First-principles data

RPBE run on calcium zirconium tin carbide Ca3Zr3Sn2C2 [P-4m2], cell parameters taken from Sr3Zr3Sn2C2 finished: density of electronic states g(E) within roughly 0.2 eV on either side of the Fermi level = 0.651 states/eV per atom
DFT-LDA run on ZrSnAs2I2 [P2/m], (100) plane strained biaxially by +2% finished: density of electronic states g(E) within roughly 0.2 eV on either side of the Fermi level = 0.609 states/eV per atom
DFT (PBEsol) run on Ge5C3 [R3m], under 2 GPa pressure finished: density of electronic states g(E) within roughly 0.2 eV on either side of the Fermi level = 0.302 states/eV per atom
DFT (PBE) run on NbW2S5Se, ultrathin sheet finished: density of electronic states g(E) within roughly 0.2 eV on either side of the Fermi level = 0.382 states/eV per atom
revPBE run on hafnium niobium carbide Hf3Nb2C5 [I4/mmm] finished: density of electronic states g(E) within roughly 0.2 eV on either side of the Fermi level = 0.279 states/eV per atom
LDA (VWN) run on intermetallic Co2FeCd [Fm-3m], cell parameters taken from Co2FeAl finished: density of electronic states g(E) within roughly 0.2 eV on either side of the Fermi level = 0.728 states/eV per atom, average vF = 2.694 10⁵ m/s, spin polarisation near the Fermi level = -46.80 %, maximum spin magnetic moment on a single atom = 2.594 Bohr magnetons
DFT (PBEsol) run on tantalum titanium carbide Ta3Ti2C5 [C2/m], +1.5% uniaxial strain parallel to [010] finished: density of electronic states g(E) within roughly 0.2 eV on either side of the Fermi level = 0.300 states/eV per atom, energy relative to the unstrained structure = 4.525 meV/atom, σ_uniaxial (tensile > 0) = 9.624 GPa
DFT (PBE) run on intermetallic MnFeCo3Pt3 [R-3m], cell parameters taken from MnFeCo3Ni3 finished: density of electronic states g(E) within roughly 0.2 eV on either side of the Fermi level = 1.140 states/eV per atom, spin polarisation near the Fermi level = 24.06 %, maximum spin magnetic moment on a single atom = 2.427 Bohr magnetons
DFT (PBEsol) run on strontium aluminum lead oxide SrAl2PbO6 [P4/mmm], under 8 GPa pressure finished: density of electronic states g(E) within roughly 0.2 eV on either side of the Fermi level = 0.488 states/eV per atom
revTPSS run on Zr4C3N [R-3m] finished: density of electronic states g(E) within roughly 0.2 eV on either side of the Fermi level = 0.168 states/eV per atom
DFT-LDA run on In2NP [P3m1], (10-10) plane strained biaxially by -0.8% finished: density of electronic states g(E) within roughly 0.2 eV on either side of the Fermi level = 0.119 states/eV per atom, energy relative to the unstrained structure = 1.160 meV/atom, average in-plane stress (σxx + σyy)/2 (tensile > 0) = -1.208 GPa
DFT (PBEsol) run on intermetallic Nb3Ta3PtAl [R3] finished: density of electronic states g(E) within roughly 0.2 eV on either side of the Fermi level = 1.304 states/eV per atom
optB88-vdW run on RuCoGaAl [P4mm] finished: density of electronic states g(E) within roughly 0.2 eV on either side of the Fermi level = 0.595 states/eV per atom, average vF = 3.541 10⁵ m/s
rev-vdW-DF2 run on Ge2BiGaTe5 [R3m], under 3 GPa pressure finished: density of electronic states g(E) within roughly 0.2 eV on either side of the Fermi level = 0.310 states/eV per atom
r2SCAN meta-GGA run on intermetallic TaWRu [P3m1] finished: density of electronic states g(E) within roughly 0.2 eV on either side of the Fermi level = 0.915 states/eV per atom, average vF = 4.431 10⁵ m/s
TPSS run on molybdenum boride MoB [I4_1/amd] (remark: doubtful: the average over energy may be far from the value at the Fermi level itself, and can even change the other way) finished: density of electronic states g(E) within roughly 0.2 eV on either side of the Fermi level = 0.321 states/eV per atom
DFT-LDA run on 1T-TiSe2, (0001) plane strained biaxially by -0.8% finished: density of electronic states g(E) within roughly 0.2 eV on either side of the Fermi level = 0.331 states/eV per atom, average vF = 4.417 10⁵ m/s, energy relative to the unstrained structure = 1.210 meV/atom, average in-plane stress (σxx + σyy)/2 (tensile > 0) = -1.185 GPa
LDA (VWN) run on intermetallic PtIr [P-3m1] finished: density of electronic states g(E) within roughly 0.2 eV on either side of the Fermi level = 1.287 states/eV per atom, average vF = 4.067 10⁵ m/s
DFT (PBEsol) run on GeSi3C3Sn [P3m1] finished: density of electronic states g(E) within roughly 0.2 eV on either side of the Fermi level = 0.241 states/eV per atom
r2SCAN meta-GGA run on SnPb3CGe3 [Cm] (remark: doubtful) finished: density of electronic states g(E) within roughly 0.2 eV on either side of the Fermi level = 0.102 states/eV per atom
DFT-LDA run on Si3C2Ge [P3m1] finished: density of electronic states g(E) within roughly 0.2 eV on either side of the Fermi level = 0.261 states/eV per atom
DFT (PBE) run on D022 NbAl3 [I4/mmm], +2.25% (001) biaxial strain, out-of-plane dimension fixed finished: density of electronic states g(E) within roughly 0.2 eV on either side of the Fermi level = 0.139 states/eV per atom
TPSS run on tin hydride SnH4 [Cmcm] finished: density of electronic states g(E) within roughly 0.2 eV on either side of the Fermi level = 0.149 states/eV per atom
r2SCAN meta-GGA run on intermetallic HfNbRe2 [C2/m], cell parameters taken from TaNbRe2 finished: density of electronic states g(E) within roughly 0.2 eV on either side of the Fermi level = 0.496 states/eV per atom, average vF = 6.306 10⁵ m/s
WC run on copper nickel bromide CuNiBr4, ultrathin sheet finished: density of electronic states g(E) within roughly 0.2 eV on either side of the Fermi level = 0.730 states/eV per atom, spin polarisation near the Fermi level = -36.78 %, maximum spin magnetic moment on a single atom = 1.351 Bohr magnetons
DFT (PBEsol) run on intermetallic Fe7Co [P2/m], -2% uniaxial strain parallel to [010] finished: density of electronic states g(E) within roughly 0.2 eV on either side of the Fermi level = 0.903 states/eV per atom, spin polarisation near the Fermi level = 24.27 %, maximum spin magnetic moment on a single atom = 2.353 Bohr magnetons, energy relative to the unstrained structure = 3.380 meV/atom, σ_uniaxial (tensile > 0) = -4.922 GPa
DFT (PBEsol) run on Al, under uniaxial strain of +2% in the [111] direction, other dimensions fixed finished: density of electronic states g(E) within roughly 0.2 eV on either side of the Fermi level = 0.397 states/eV per atom, average vF = 15.10 10⁵ m/s, energy relative to the unstrained structure = 1.936 meV/atom, σ_uniaxial (tensile > 0) = 2.458 GPa
DFT (PBE) run on intermetallic Ir2Co3Ni [C2/m], +2.4% uniaxial strain parallel to [001] finished: density of electronic states g(E) within roughly 0.2 eV on either side of the Fermi level = 1.306 states/eV per atom, spin polarisation near the Fermi level = -19.07 %, maximum spin magnetic moment on a single atom = 1.667 Bohr magnetons
GFN1-xTB (tight binding) run on NbWSSe3 [P3m1], (0001) plane strained biaxially by -1% finished: density of electronic states g(E) within roughly 0.2 eV on either side of the Fermi level = 0.798 states/eV per atom, energy relative to the unstrained structure = 1.802 meV/atom, average in-plane stress (σxx + σyy)/2 (tensile > 0) = -1.448 GPa
DFT (PBE) run on Ga3AlN3As [P3m1] finished: density of electronic states g(E) within roughly 0.2 eV on either side of the Fermi level = 0.158 states/eV per atom
DFT (PBE) run on intermetallic LiMgBi [P4/nmm] finished: density of electronic states g(E) within roughly 0.2 eV on either side of the Fermi level = 0.213 states/eV per atom
r2SCAN meta-GGA run on Zr2S3Se, sheet, on the lattice of Mo2S3Se finished: density of electronic states g(E) within roughly 0.2 eV on either side of the Fermi level = 0.312 states/eV per atom